optB86b-vdW predicts that Ta substituting for Al (6-fold site) in Cu2Al3 (space group P-3m1) (1 in 27) has a N(E) within ~0.4 eV of EF of 0.339 states/eV per atom.
optB86b-vdW predicts that the (110) Sn3Se4 surface (space group C2/m) (7.6 Å film) has an electron affinity χ of 4.68 eV.